Computed values

[rev-vdW-DF2] adsorbed H2O2 on Rh(111) with preadsorbed O at 11.9 atoms/nm², slab area 1.01 × 10⁻¹⁴ cm² per cell: shortest bond from adsorbate O to surface Rh = 2.23 Å, O-H bond length within the adsorbate = 0.99 Å, O-O bond length within the adsorbate = 1.47 Å